Computed values

## amorphous SiO$_{2}$/largely crystalline HfO$_{2}$ with a layer of Sr-Ho oxide containing 75% Sr and 25% Ho
r²SCAN with HSE06's opening results
remark: a learned potential made the glass; 4f levels left out
calculated slab E$_{g}$: 4.780 eV

## amorphous SiO$_{2}$/largely crystalline HfO$_{2}$ with a layer of Gd-Y oxide containing 50% Gd and 50% Y
r²SCAN with HSE06's opening results
remark: a learned potential made the glass; 4f levels left out
calculated slab E$_{g}$: 4.957 eV